Simulation summary

Q: What does DFT-r2SCAN give for hexagonal Mo2Fe3Ni (P63/mmc, hexagonal)?
A: The computed band gap is 0.00 eV.

Task: estimate the r²SCAN+rVV10 result for tetragonal Ca4Pt3Bi8 (P-4m2, tetragonal).
Answer: states at the Fermi level per eV per atom of its element (Ca 3d) 0.33, states at the Fermi level per eV per atom of its element (Pt 5d) 0.35, states at the Fermi level per eV per atom of its element (Bi 6s) 0.022 and states at the Fermi level per eV per atom of its element (Bi 6p) 0.57

Q: What does DFT-r2SCAN give for tetragonal Y2SnSi2 (P4/mbm, tetragonal)?
A: The mean Bader basin volume (Y) is 16.4 Å³, the mean Bader basin volume (Sn) is 29.1 Å³ and the mean Bader basin volume (Si) is 24.8 Å³.

Q: What does r²SCAN shifted to the HSE06 gap give for monoclinic BaGeV2O8 (C2/m, monoclinic)?
A: The refractive index at long wavelengths is 1.93, the electronic permittivity is 3.74, the refractive index at 589 nm is 1.98, the birefringence at long wavelengths is 0.079, the birefringence at 589 nm is 0.083 and the Abbe number is 28.

Q: What does DFT-r2SCAN give for tetragonal CaMnRuGe2 (I-4m2, tetragonal)?
A: The magnetisation is 0.40 T and the spin polarisation at Fermi level is -22 %.

Q: What does DFT-r2SCAN give for monoclinic LiAg5F8 (C2, monoclinic)?
A: The nearest neighbours (Li–F) is 1.90 Å and the nearest neighbours (Ag–F) is 2.12 Å.

Q: What does r²SCAN+rVV10 give for Tl2Hg3Se4 (C2/c)?
A: The electrons per atom (filled shells, Tl 6s) is 1.9, the band centre from the valence band top (filled shells, Tl 6s) is -4.37 eV, the electrons per atom (filled shells, Tl 6p) is 1.2, the electrons per atom (filled shells, Hg 5d) is 9.9, the band centre from the valence band top (filled shells, Hg 5d) is -6.54 eV and the electrons per atom (filled shells, Se 4p) is 4.7.

Q: What does DFT-r2SCAN give for Y4AgGa3 (P4/mmm)?
A: The states at the Fermi level per eV per atom of its element (Y 4d) is 0.77, the states at the Fermi level per eV per atom of its element (Ag 4d) is 0.065, the states at the Fermi level per eV per atom of its element (Ga 4s) is 0.021 and the states at the Fermi level per eV per atom of its element (Ga 4p) is 0.18.

Q: What does DFT-r2SCAN give for rhombohedral Ba3Mo2O6N2 (R-3m, rhombohedral)?
A: The mean Bader basin volume (Ba) is 23.6 Å³, the mean Bader basin volume (Mo) is 11.3 Å³, the mean Bader basin volume (O) is 15.0 Å³ and the mean Bader basin volume (N) is 19.1 Å³.

Task: estimate the DFT-r2SCAN result for Ca4GaP (P4/mmm).
Answer: states at the Fermi level per eV per atom of its element (Ca 3d) 0.21, states at the Fermi level per eV per atom of its element (Ga 4s) 0.016, states at the Fermi level per eV per atom of its element (Ga 4p) 0.82 and states at the Fermi level per eV per atom of its element (P 3p) 0.016

Task: estimate the r²SCAN shifted to the HSE06 gap result for triclinic La4Cu6MgS10 (P-1, triclinic).
Answer: refractive index at long wavelengths 2.73, electronic permittivity 7.45, refractive index at 589 nm 2.97, birefringence at long wavelengths 0.071, birefringence at 589 nm 0.102 and onset of direct absorption at 1 per μm 2.77 eV

Q: What does r²SCAN+rVV10 give for monoclinic Ag5GeTe6 (C2/m, monoclinic)?
A: The resistivity times mean free path along worst axis is 18.4 ×10⁻¹⁶ Ω m².

Task: estimate the DFT-r2SCAN result for monoclinic FeCo6Pt (C2/m, monoclinic).
Answer: mean Bader charge (Fe) 0.27 e, mean Bader charge (Co) 0.11 e and mean Bader charge (Pt) -0.93 e

Task: estimate the DFT-r2SCAN result for orthorhombic BaRhIn4 (Pmma, orthorhombic).
Answer: mean Bader charge (Ba) 1.19 e, mean Bader charge (Rh) -1.03 e and mean Bader charge (In) -0.04 e

As measured, PdO2 (rutile, P42/mnm) has a density of 7.44 g/cm³ (powder, pycnometric).
Task: estimate the r²SCAN+rVV10 result for rhombohedral PdO2 (R-3m, rhombohedral) (remark: elastically unstable).
Answer: density 5.90 g/cm³

Q: What does r²SCAN+U give for triclinic RbMnCr2O8 (P-1, triclinic)?
A: The electron density of states mass is 11 m_e, the effective density of conduction states at 300 K is 9.4e+20 per cm³, the distance to the next conduction band of its spin is 0.59 eV, the hole mass is 6.8 m_e, the hole density of states mass is 5.4 m_e and the effective density of valence states at 300 K is 3.2e+20 per cm³.